Calculated properties

Within HSE06, C12H12CoO6 [No. 14] is found to have a computed band gap of 2.9 eV.

SrRh4Si3 [P4/mmm] was studied in r2SCAN (remark: metallic, and in good metals electrons carry most of the heat), where its κel at 300 K from the Wiedemann–Franz relation equals 45 W/m-K, its Pugh ratio (K/G) equals 1.56, its longitudinal acoustic velocity equals 5.11 km/s, its shear wave velocity equals 3.01 km/s, its Debye-averaged speed of sound equals 3.33 km/s, its Debye temperature θD equals 389 K and its minimum phonon thermal conductivity equals 0.95 W/m-K.

Within r2SCAN, Y2Rh2Ge [No. 15] is found to have a single-crystal elastic constant C44 of 30.0 GPa, a single-crystal elastic constant C55 of 41.7 GPa, a single-crystal elastic constant C66 of 50.0 GPa, a single-crystal elastic constant C15 of -18.8 GPa, a single-crystal elastic constant C25 of 13.5 GPa and a single-crystal elastic constant C35 of -4.4 GPa.

LiInGe2O6 [No. 15] was studied in r2SCAN shifted to the HSE06 gap, where its refractive index n at 31° from [100] (λ = 589 nm) equals 1.79, its refractive index along the b axis at 589 nm equals 1.80 and its RI at 589 nm (12° from the c axis) equals 1.81.